InGaZnO4 with an amorphous structure, O atom (bonded to 1 In, 2 Ga and 1 Zn at 1.89 to 2.22 Å), pristine structure from quench run 8 | LAK on r2SCAN geometries (remark: such values missed their lab check; a learned potential made the glass) | ¹⁷O NMR quadrupolar coupling parameter C_Q 3.28 MHz